Computed values

crystal & space group & system & functional & remark & result \\
\hline
Mo & Im-3m & randomly placed V atoms on Mo sites, 6.0 per 100 lattice sites, atoms at rest, averaged over directions & r²SCAN + Kubo-Greenwood on PBEsol geometries & - & residual resistivity 1.5 μΩ cm; residual resistivity per defect concentration 0.25 μΩ cm per % of sites \\
lone Ta adatom on 1.5% biaxially compressed Au(111) & - & - & transition-state theory on RPBE & not checked against measurements; a lower route may have been missed; a lower site may have been missed; the adatom is metastable, as it's lower once it enters or rearranges the surface; the prefactor is assumed, and may be tenfold off; only a scale, as the barrier is under 3 kT & rate per path of exchange with a surface atom (25 °C) 2.1e+12 s⁻¹; rate per path of exchange with a surface atom (100 °C) 3.3e+12 s⁻¹; rate per path of exchange with a surface atom (250 °C) 5.9e+12 s⁻¹; rate per path of exchange with a surface atom (400 °C) 8.7e+12 s⁻¹ \\
Ru$_{45}$W$_{30}$C$_{25}$ in the amorphous state & - & melt-quenched & PBEsol & some light atoms bonded to each other; a learned potential made the glass & density of states at the Fermi level 0.65 states/(eV atom) \\
In$_{4}$NiCa & Cmcm & - & r²SCAN with spin–orbit coupling & not checked against measurements & product ρλ of resistivity and mean free path (constant mean free path, along a) 12.4 ×10⁻¹⁶ Ω m²; product ρλ of resistivity and mean free path (constant mean free path, along b) 22.0 ×10⁻¹⁶ Ω m²; product ρλ of resistivity and mean free path (constant mean free path, along c) 17.4 ×10⁻¹⁶ Ω m²; product ρλ of resistivity and mean free path (constant mean free path, averaged over directions) 16.3 ×10⁻¹⁶ Ω m² \\